Simulation summary

formula; system; theory; remark; segregation energy at the preferred site with respect to the substitutional position in bulk Cu (negative = exothermic) [eV]
Ni solute atom in the Σ9 (114)/[1-10] symmetric tilt GB of face-centred cubic Cu; one solute atom per 1.08 nm²; RPBE; the same calculation in r2SCAN missed its lab check; 0.00